Computed values

r²SCAN+D3(BJ) run on AlSBr in C2/m finished: lattice constant a = 14.02 Å, lattice constant b = 3.695 Å, lattice constant c = 6.677 Å
rigid-ion Morse (force field) run on Mg8SiGe3O16 in Pm finished: shear modulus (Hill average) = 51.02 GPa, Young's modulus (Hill average) = 133.2 GPa, highest zone-centre vibration of the computed cell = 898.4 cm⁻¹, energy of mixing from Mg2SiO4 and Mg2GeO4 in the Pnma structure = 2.911 meV/atom, Poisson's ratio (Hill average) = 0.306, longitudinal speed of sound in a polycrystal = 6.977 km/s
r2SCAN run on Ag2PdF4 in P21/c (remark: doubtful: it includes the strain energy of another functional's geometry) finished: formation energy = -1.29 eV per atom
HSE06 run on Ag2CuSnSe4 in I-4, Co_{Cu} center, site fraction 1/4 finished: net spin moment of the cell = 2.36 μB, largest spin moment on one atom = 2.526 μB
r2SCAN run on MgAl2O4 in Cmcm, Ge substituting for Mg, 1 in 6 finished: substitution energy = 5.73 eV
HSE06 run on AgCd2GaO4 in I-42m, (100) surface, 7.7 Å film (remark: doubtful: it includes the strain energy of another functional's geometry) finished: surface energy = 1.15 J/m²
vdW-DF3-opt1 run on Ti3Ta3Ge4 in C2, As_{Ge} center (site 2 of 3), site fraction 1/12 (remark: doubtful: it includes the strain energy of another functional's geometry) finished: substitution energy = -0.16 eV
HSE06 run on Sc4WRu5 (110) in P4/mmm, 6.6 Å thin film (remark: doubtful) finished: density of states within about 0.2 eV of the Fermi level = 0.635 states/eV per atom
PBEsol run on CeRuSiH (101) in P4/nmm, 10.7 Å thin film finished: work function = 2.78 eV
PBEsol run on TiMnFeAl in F-43m finished: bulk modulus = 189 GPa
DD-PBE0 run on CsCaSbCl6 in P312, Pb_{Sb} center, 16.7% Pb-doped finished: net spin moment of the cell = 1 μB, largest spin moment on one atom = 0.092 μB
v2-sregTM run on Gd3Ni3Al2Ga in Amm2 finished: density of states within about 0.4 eV of the Fermi level = 0.713 states/eV per atom, spin polarisation near the Fermi level = 1.38 %, largest spin moment on one atom = 6.870 μB